Q: What does HISS give for a (001)-oriented slab of KNaZnSe2 (about 8 Å thick (on the ordered crystal's own axes), with Te for the outermost Se)?
A: The E_vac − E_VBM is 5.52 eV.

Q: What does HSE06 give for a (010) slab of TaW2Mo (space group Immm, No. 71) (6.7 Å film)?
A: The E_vac − E_F is 4.84 eV.